1. VReF<sub>6</sub> [No. 148]: r2SCAN+U net magnetic moment μ 0.0 μ_B/atom
2. Zn2SiS4 [I-42m]: r2SCANh net magnetic moment μ 0.0 μ_B/atom
3. CrSeBr [No. 109]: r2SCAN net magnetic moment μ 1.0 μ_B/atom
4. MnGeF<sub>6</sub> [No. 148]: r2SCAN net magnetic moment μ 0.0 μ_B/atom